DFT results

compound & space group & system & method & remark & highest optical phonon frequency at Γ [cm^-1] \\
\hline
ordered Zn$_{0.6}$Mg$_{0.4}$S$_{0.2}$Te$_{0.8}$ & R3m & - & SevenNet-l3i5 (machine-learned potential) & without LO-TO splitting & 319 \\
Rb2Cu2HfS4 & C222 & +1.5% uniaxial strain along [001] & r²SCAN & without LO-TO splitting & 386 \\
AlMo$_{4}$ & I4/m & - & GGA-PBEsol & without LO-TO splitting & 324 \\
Ta3NbN4 & Pmm2 & - & SevenNet-0 (machine-learned potential) & without LO-TO splitting & 605 \\
RuIrAu$_{2}$ & I$\bar{4}$m2 & - & HSE12s & without LO-TO splitting & 197 \\
ordered HgBeS$_{0.5}$Se$_{1.5}$ & P3m1 & - & PET-OMAD-S (machine-learned potential) & without LO-TO splitting & 599 \\
TaCo2Al & Fm-3m & -1.5% uniaxial strain along [110] & HSE & without LO-TO splitting & 332 \\
TiSn & P6$_{3}$/mmc & - & AM05 & without LO-TO splitting & 278 \\
LaAgGa$_{2}$Al & Imm2 & - & SevenNet-l3i5 (machine-learned potential) & without LO-TO splitting & 240 \\
Ga$_{2}$Se$_{3}$ & I4$_{1}$md & (001)-plane biaxial strain: -1.2% & r²SCAN & without LO-TO splitting & 309 \\
NaPSSe2 & Immm & - & r²SCAN & without LO-TO splitting & 522 \\
SrMg$_{2}$Bi$_{2}$ & I4/mmm & (001)-plane biaxial strain: -2% & GGA-PBEsol & without LO-TO splitting & 256 \\
MgGa$_{2}$Se$_{2}$Te$_{2}$ & C2 & (100)-plane biaxial strain: -1% & r²SCAN & without LO-TO splitting & 272 \\
Hf$_{2}$PTe$_{2}$ & R$\bar{3}$m & using the Hf$_{2}$PSe$_{2}$ cell parameters & r2SCAN+D3(BJ) & without LO-TO splitting & 380 \\
hexagonal close-packed Pb & - & initial structure: hcp & PET-OMAD-S (machine-learned potential) & without LO-TO splitting & 61 \\
MgHg$_{3}$RhNi & C2/m & - & r²SCAN & without LO-TO splitting & 299 \\
Sr$_{2}$PdO$_{4}$ & Cmmm & - & r²SCAN & without LO-TO splitting & 504 \\
Cs$_{2}$ZnGeCl$_{6}$ & Fm$\bar{3}$m & - & GGA-PBEsol & without LO-TO splitting & 267 \\
Rh2PdZn3 & P4/mmm & at 8 GPa & GGA-PBEsol & without LO-TO splitting & 250 \\
B$_{2}$AsN & P$\bar{4}$m2 & (001)-plane biaxial strain: +1% & SG4 & without LO-TO splitting & 824 \\
In$_{2}$GaAs$_{2}$Sb & Cm & - & r²SCAN & without LO-TO splitting & 245 \\
ordered Mg$_{0.5}$Cd$_{0.5}$O & R3m & (0001)-plane biaxial strain: +3.6% & r²SCAN & without LO-TO splitting & 548 \\
BeZnCd4Te6 & Cm & - & HSE & without LO-TO splitting & 415 \\
HfCoZn & Cmcm & -0.75% axial strain in the [100] direction & GGA-PBEsol & without LO-TO splitting & 274 \\
Cd$_{2}$SrWO$_{6}$ & C2/m & - & r²SCAN & without LO-TO splitting & 808 \\
Ba$_{4}$N$_{2}$HCl & R$\bar{3}$m & - & MACE-MPA-0 (machine-learned potential) & without LO-TO splitting & 596 \\
Zr$_{2}$Tl & I4/mmm & - & HISS & without LO-TO splitting & 225 \\
Co$_{2}$AlGe$_{2}$ & P$\bar{3}$m1 & (0001)-plane biaxial strain: -2% & GGA-PBEsol & without LO-TO splitting & 386 \\
SiH3I & Pmn21 & at 1.5 GPa & LDA & without LO-TO splitting & 2141 \\
Cd$_{2}$Sn$_{2}$As$_{2}$BiSb & C2 & - & SevenNet-l3i5+D3(BJ) (machine-learned potential) & without LO-TO splitting & 198 \\
In2GaAsBi2 & Cm & - & GGA-PBEsol & without LO-TO splitting & 151 \\
La$_{3}$Bi$_{2}$S & Immm & - & GGA-PBEsol & without LO-TO splitting & 205 \\